Simulation summary

## clean (10-10) surface of AlN, surface N atom (bonded to 4 Al; 0.1 Å below the adsorbate-free surface's top heavy atom; one of 2 alike) beside reacted hexafluorobutadiene (split into 3 × F (on Al) and C4F3 (on Al and N)), 1.08 nm⁻² coverage
r2SCAN ΔSCF on r2SCAN+rVV10 geometries results
remark: its lab check passed, but had no case like this; other products may be lower
N 1s core-level binding energy (CLBE, from the surface's pre-adsorption vacuum level, aligned to one measured peak): 400.75 eV
N 1s binding energy shift relative to the substrate peak: -0.36 eV
initial-state term of ΔEB(N 1s) relative to the substrate line: -0.67 eV
final-state (screening) contribution to the N 1s binding energy shift from the substrate line: 0.31 eV

## clean (100) surface of TiN, surface N atom (bonded to 5 Ti, and to Si of the adsorbate; 0.3 Å above the adsorbate-free surface's top heavy atom) beside intact adsorbed SiMeCl3, 0.86 nm⁻² coverage
r2SCAN ΔSCF on r2SCAN+rVV10 geometries results
remark: its lab check passed, but had no case like this; at best metastable, as a reacted form is lower
binding energy of the N 1s photoemission line (zero at the Fermi level, calibrated using one measured line): 397.63 eV
N 1s binding energy shift relative to the substrate peak: 0.41 eV
initial-state term of ΔEB(N 1s) relative to the substrate line: 0.07 eV
final-state (screening) contribution to the N 1s binding energy shift from the substrate line: 0.34 eV

## clean β-Si3N4(0001) surface, N atom (bonded to 2 C and Hf, and to Si of the surface; one of 2 alike) of intact adsorbed HfCp(NMe2)3, 0.67 nm⁻² coverage
PBEsol ΔSCF on r2SCAN+rVV10 geometries results
remark: its lab check passed, but had no case like this; the surface is metastable, as it has a lower form; partly dissociated, with a bond stretched by over 18%; at best metastable, as a reacted form is lower
N 1s core-level binding energy (CLBE, from the surface's pre-adsorption vacuum level, aligned to one measured peak): 404.91 eV
N 1s binding energy shift relative to the substrate peak: 2.10 eV